Simulation summary

When BaPbTi2O6 (Fm-3m) (at 4 GPa) is calculated with PBEsol, the volume per atom is 12.1 Å³/atom.